crystal & space group & system & functional & remark & mean density of states in a window of roughly ±0.2 eV centred on E$_F$ [states/eV per atom] \\
\hline
MoSiC$_2$ & R3m & (11$\bar{2}$0) facet, film thickness 6.2 Å & PBE & doubtful & 0.337 \\
titanium tin selenide TiSnSe & P3m1 & (11$\bar{2}$0) facet, film thickness 8.4 Å & r²SCAN & - & 0.609 \\